Crystal & Symmetry & Theory & Result \\
\hline
Ti4Ru & R-3m & DFT-LDA & density of states within about 0.4 eV of the Fermi level 1.068 states/eV per atom \\
Sn3O4 & P21/c & rVV10 & volume 17.2 Å³/atom \\